{"formula": "the reaction Mo(CO)6* + O* → Mo(CO)5* + CO2* on Mo(111)", "xc": "rev-vdW-DF2", "Mo–C distance in the transition state, breaking bond [Å]": 3.15, "C-O separation at the saddle point for the nascent bond [Å]": 1.60, "magnitude of the TS imaginary frequency with the slab atoms held fixed [cm-1]": 307, "q_Bader(ads) at the TS [e]": -3.80, "ZPE correction to the forward barrier [eV]": -0.03}